First-principles data

Task: estimate the r²SCAN result for monoclinic In2AlGaSe4 in Pm, No. 6 (remark: doubtful: it includes the strain energy of another functional's geometry).
Answer: energy relative to the composition-weighted average of InGaSe2 and InAlSe2 in their Pmn21 forms 1.961 meV atom⁻¹